DFT results

## orthorhombic SrPbHfTiO6 [Pmmm]
PBE0 results
remark: doubtful: it includes the strain energy of another functional's geometry
excess enthalpy over a mechanical mixture of P4/mmm Sr2HfTiO6 and P4/mmm Pb2HfTiO6: -0.472 meV/atom